With HSE06, we obtain for BeCdSSe (space group Pmm2) an average electron effective mass of 0.21 mₑ.
Calculations on Br₂CaHg (space group R3̄m) with r2SCAN+rVV10+SOC yield an average electron effective mass of 0.50 mₑ.
With MN15-L, we obtain for CdSe₃TeZn₃ (space group P3m1) an average electron effective mass of 0.13 mₑ.
With LAK, we obtain for AgAlAuInS₂Se₂ (space group C2) an average electron effective mass of 0.22 mₑ.
Calculations on Al₃In₂P₄Sb (space group Cm) with r²SCAN yield an average electron effective mass of 0.34 mₑ.
Calculations on TlMgGaCl6 (space group P312) with LDA yield an average electron effective mass of 1.02 mₑ.
Calculations on Ba₂O₉Sc₄Sr (space group R3̄m) with LDA (remark: doubtful) yield an average electron effective mass of 0.66 mₑ.
Calculations on Cd₃Mg₂S₂Te₃ (space group Imm2) with HLE17 yield an average electron effective mass of 0.21 mₑ.
With r²SCAN, we obtain for Cs2MgC2O6 (space group R-3m) (remark: doubtful: it relaxed to a cell whose proportions differ from the given one's by over 8%) an average electron effective mass of 0.86 mₑ.
With r²SCAN, we obtain for AlAsMgO (space group Pca2₁) an average electron effective mass of 0.23 mₑ.
Calculations on Al₂AsO₈V (space group F4̄3m) with PBEsol+U yield an average electron effective mass of 0.41 mₑ.
Calculations on Na2Sn2O5 (space group C2/m) with r2SCAN+D3(BJ)-ATM yield an average electron effective mass of 0.33 mₑ.
Calculations on Ca₂ClO₃Sc (space group P4/nmm) with PBEsol yield an average electron effective mass of 0.58 mₑ.
Calculations on AgF₆RbSi (space group P312) with r²SCAN yield an average electron effective mass of 0.69 mₑ.
With PBEsol, we obtain for AlN₃ScY (space group P3m1) (uniaxially strained by +1% along [0001]) (remark: doubtful: the gap is so narrow that the bands may be inverted) an average electron effective mass of 0.27 mₑ.
With PBEsol, we obtain for cesium hexafluorogermanate (space group Fm3̄m) an average electron effective mass of 0.64 mₑ.